S at a Ni site of the [001] Σ5 (210) symmetric tilt grain boundary in C1 (CaF2-type) NiSi$_2$, substituting on the most open Ni site, one solute atom per 1.30 nm² by r2SCAN (remark: not checked against measurements; the solute relaxes over 1 Å off that site) -> segregation energy relative to a substitutional site in bulk NiSi$_2$ (negative = favorable segregation) -2.66 eV